Simulation summary

C10H8N2O2 in Pc | r2SCAN+rVV10 | hole effective mass along the a axis 2.0 m_e | hole effective mass mh* normal to the (001) plane 48 m_e
MnVZr in Imma | r2SCAN | bulk modulus B0 104 GPa
CuLaSi3 in I4mm | r2SCAN | magnitude of e²qQ/h at the Cu site 3.95 MHz | max. NQR freq. (Cu) 1.97 MHz
Hg2VO7As in Cm | r2SCAN | As 4p electron count per atom (filled states) 1.1 | occupied As 4p band center relative to the valence band maximum -5.24 eV | O 2p electron count per atom (filled states) 5.0 | occupied O 2p band center relative to the valence band maximum -2.88 eV
HfTi4In in Cmmm | r2SCAN | Fermi-level DOS projected onto Hf 5d orbitals (per eV per Hf atom) 1.17 | Fermi-level DOS projected onto Ti 3d orbitals (per eV per Ti atom) 0.95 | Fermi-level DOS projected onto In 5s orbitals (per eV per In atom) 0.006 | Fermi-level DOS projected onto In 5p orbitals (per eV per In atom) 0.13
Al4IrNpSi2 in P4/mmm | r2SCAN | nearest-neighbour Si–Si distance 2.26 Å | first-neighbor distance r(Ir–Al) 2.50 Å | first-neighbor distance r(Np–Si) 3.17 Å
CaNb2O6 in P-31m | r2SCAN | me* (∥ ab) 6.0 m_e | me*[001] 6.9 m_e
Ti3PO2 in P-3m1 | r2SCAN (remark: metallic, and in good metals electrons carry most of the heat) | B/G 2.06 | longitudinal speed of sound 7.40 km s⁻¹ | transverse acoustic velocity 4.02 km s⁻¹ | Debye sound velocity vD 4.48 km s⁻¹ | Debye temperature 589 K | lower limit of lattice thermal conductivity 1.7 W/(m K)
Ru2Tb3Ge3 in Cmcm | r2SCAN | ⟨V_Bader⟩(Tb) 17.8 Å^3 | ⟨V_Bader⟩(Ru) 21.6 Å^3 | ⟨V_Bader⟩(Ge) 21.5 Å^3
Hf2NbGe2 in P4/mbm | r2SCAN | magnitude of e²qQ/h at the Nb site 6.71 MHz | max. NQR freq. (Nb) 1.12 MHz | electric field gradient (EFG) Vzz at germanium nuclei 7.22 ×10²¹ V/m² | EFG asymmetry parameter η at the Ge site 0.36 | magnitude of e²qQ/h at the Ge site 34.2 MHz | max. NQR freq. (Ge) 5.64 MHz
Ga2ZnPtSr in I-4m2 | r2SCAN | calculated energy band gap 0.0 eV
Ag2PdAlF6 in P-1 | r2SCAN | stiffness matrix element C24 -9.0 GPa | stiffness matrix element C25 -15.8 GPa | stiffness matrix element C26 3.8 GPa | stiffness matrix element C34 -2.8 GPa | stiffness matrix element C35 6.3 GPa | stiffness matrix element C36 3.1 GPa
TiNbSe4 in P2/m | r2SCAN+rVV10 | E_f -1.1 eV atom⁻¹
Cu2NiY in Cmcm | r2SCAN | energy width ΔE of the hyperbolic window 0.00 eV | mean interband ε″ (800–2500 nm) 42
ordered Rb0.4Na0.6Br in C2/m | r2SCAN+rVV10 | average volume per atom 32 Å³/atom
Zr2Al3 in P4/m | r2SCAN | interband ε2 at 3 eV 17 | interband ε2 at 5 eV 10